Simulation summary

Task: estimate the RPA@r2SCAN result for CsCl-type calcium oxide.
Answer: total energy with respect to the NaCl-type structure 500.0 meV/atom